Computed values

When Bi2Os2O7 (space group No. 227) (+0.75% (001) biaxial strain) is calculated with HSE, the calculated band-gap energy is 0.00 eV.

When In3P2As (space group No. 156) (+1.5% (0001) biaxial strain, out-of-plane dimension fixed) is calculated with DFT-LDA (remark: without LO-TO splitting), the highest Γ-point phonon frequency is 318 cm-1.

We ran GGA-PBEsol on HfN (space group No. 194) (remark: doubtful: it includes the strain energy of another functional's geometry) and found that its energy difference ΔE vs. the rock salt (B1) structure is 27.25 meV per atom.

We ran PET-OMat-S (machine-learned potential) on CoIrAl2 (space group No. 51) and found that its average volume per atom is 13.2 A^3/atom.

We ran GGA-PBE on M-type LuTaO4 (space group C2/c) and found that its density ρ is 9.700 g/cc, its average nearest-neighbor distance ⟨dNN⟩ is 1.968 Å, its lattice constant a is 6.939 Å, its cell parameter along the b axis is 10.88 Å, its unit cell dimension c is 5.050 Å and its angle between the a and c axes of the conventional cell is 131.1 °. In experiments on LuTaO4 (phase not stated), the density is 9.75 g/cm³.

When Mg3HgSeTe3 (space group No. 160) (same cell size and shape as Cd3HgSeTe3) is calculated with PBEsol0, the calculated band-gap energy is 2.07 eV.

When ordered GaP0.5As0.5 (space group No. 156) (under uniaxial strain of -0.8% in the [0001] direction) is calculated with GFN1-xTB (tight binding), the average volume per atom is 23.1 A^3/atom.

We ran GGA-PBE on Fe3AlB (space group No. 221) (same cell size and shape as Fe3AlC) and found that its DOS near EF (about ±0.2 eV) is 0.732 states/eV per atom, its spin polarization near the Fermi level is -46.70 % and its maximum spin magnetic moment on a single atom is 1.401 μ_B.

We ran PBE+U on Ni3In2VO8 (space group R-3m) and found that its net magnetization is 0.50 μB/atom.

When SnGeSi2O8 (space group No. 47) (+2.25% shear deformation between [100] and [001]) is calculated with RPBE, the average electron effective mass is 0.28 m_0.

We ran PET-OMAD-S (machine-learned potential) on In2YAlN4 (space group P3m1) (+0.75% biaxial strain in the (0001) plane) and found that its elastic strain energy is 1.101 meV per atom and its mean in-plane stress σ∥ (positive = tensile) is 1.540 GPa.

We ran GGA-PBEsol on a sheet of CdC12 (remark: without LO-TO splitting) and found that its highest Γ-point phonon frequency is 1515 cm-1.